First-principles data

BLYP+D3(BJ) gives BaO$_4$Br$_2$ (space group #68) a S-wave velocity of the polycrystalline material of 1.814 km/s and a Θ$_D$ (elastic) of 225.0 K.
r2SCAN+D3(BJ) predicts that Al2AsPSe8 (space group C2) (remark: doubtful: it relaxed to a cell whose proportions differ from the given one's by over 8%) has a S-wave velocity of the polycrystalline material of 1.487 km/s and a Θ$_D$ (elastic) of 164.5 K.
DFT (PBEsol) predicts that CoYF$_6$ (space group #148) has a S-wave velocity of the polycrystalline material of 2.200 km/s and a Θ$_D$ (elastic) of 276.9 K.
DFT (PBEsol) predicts that ScSn2TaO6 (space group Amm2) has a S-wave velocity of the polycrystalline material of 2.512 km/s and a Θ$_D$ (elastic) of 351.3 K.